Computed values

Hf3Co2Zn3 [Cmcm], (010) surface by the study of adsorption in HSE06+D4 (starting from r²SCAN's structures) -> O adsorption energy (HSE06+D4) -2.373 eV